{"formula": "amorphous Si3N4 with 4.3 NH2 and 4.3 NH per nm²", "case": "reaction [C2H3O2]* + Mo(NMe2)4 → NMe2* + [C2H3O2]Mo(NMe2)3 (Mo(NMe2)4 = tetrakis(dimethylamido)molybdenum) at a full inhibitor layer of acetic acid (bound by AcOH + NH2* → C2H3O2* + NH3; 4.3 per nm²), less one molecule per cell,, 1.16 nm² cell", "xc": "rev-vdW-DF2//r2SCAN+rVV10", "remark": "not checked against measurements; an unconfirmed saddle; its edge-sharing tetrahedra may be unusually reactive; one patch of a glass that a learned potential made; the slab has a lower form", "transition-state energy (relative to the separated reactants) [eV]": 1.67, "activation barrier (from the adsorbed state) [eV]": 2.34}
{"formula": "OH-terminated amorphous HfO₂ (6.7 OH nm⁻²)", "case": "reaction [C5H7O2]* + MoCl5 → Cl* + [C5H7O2]MoCl4* at a full inhibitor layer of acetylacetone (enol) (bound by Hacac + OH* → C5H7O2* + H2O; 3.3 per nm²), less one molecule per cell,, 1.19 nm² cell", "xc": "optB88-vdW//r2SCAN+rVV10", "remark": "not checked against measurements; its electronic state is in doubt; one patch of a glass that a learned potential made", "transition-state energy (relative to the separated reactants) [eV]": 0.03, "activation barrier (from the adsorbed state) [eV]": 1.00}
{"formula": "OH-terminated amorphous SiO₂ (4.1 OH nm⁻²)", "case": "reaction Ru(tmm)(CO)3 → Ru(tmm)(CO)2* + CO (Ru(tmm)(CO)3 = tricarbonyl(trimethylenemethane)ruthenium) at a full inhibitor layer of benzotriazole (bound by benzotriazole + OH* → C6H4N3* + H2O; 2.1 per nm²), less one molecule per cell,, 1.45 nm² cell", "xc": "optB88-vdW//r2SCAN+rVV10", "remark": "not checked against measurements; a lower path may exist; from a constrained structure, not a true saddle; one patch of a glass that a learned potential made; the reference layer relaxed to a lower form; the slab has a lower form", "transition-state energy (relative to the separated reactants) [eV]": 1.20, "activation barrier (from the adsorbed state) [eV]": 2.15, "shift of the transition-state energy by the inhibitor (inhibited less uninhibited surface, each at its best site) [eV]": 0.50}
{"formula": "bare Ru(0001)", "case": "reaction C6H13S* + H2 → HexSH + H* at a full inhibitor layer of hexanethiol (bound by HexSH → C6H13S* + ½ H2; 5.7 per nm²), 1.57 nm² cell", "xc": "RPBE//r2SCAN+rVV10", "remark": "r2SCAN+rVV10 missed its lab check on layers' densities and losses; a higher saddle may lie on the way; a lower path may exist", "transition-state energy (relative to the separated reactants) [eV]": 1.29, "largest barrier from a minimum on the path itself [eV]": 0.74}
{"formula": "amorphous Al2O3 with 7.2 OH per nm²", "case": "reaction [CH3O3S]* + Mo(CO)6 → [CH3O3S]Mo(CO)5* + CO at a full inhibitor layer of methanesulfonic acid (bound by MeSO3H + OH* → CH3SO3* + H2O; 3.6 per nm²), 1.11 nm² cell", "xc": "r2SCAN+rVV10", "remark": "not checked against measurements; one patch of a glass that a learned potential made; the slab has a lower form", "transition-state energy (relative to the separated reactants) [eV]": 0.93, "activation barrier (from the adsorbed state) [eV]": 1.44, "reaction energy (from the separated reactants to the adsorbed products) [eV]": 0.45, "reaction energy (from the separated reactants to the separated products) [eV]": 0.65}
{"formula": "bare W(110) surface", "case": "reaction HfI4 → HfI3* + I* at a full inhibitor layer of pyridine (bound by pyridine → C5H4N* + ½ H2; 4.7 per nm²), less one molecule per cell,, 1.48 nm² cell", "xc": "optB88-vdW//r2SCAN+rVV10", "remark": "not checked against measurements; the inhibitors move aside, over an unknown barrier; the top may be a constrained point on the way into the layer", "transition-state energy (relative to the separated reactants) [eV]": -0.77, "shift of the transition-state energy by the inhibitor (inhibited less uninhibited surface, each at its best site) [eV]": 3.70}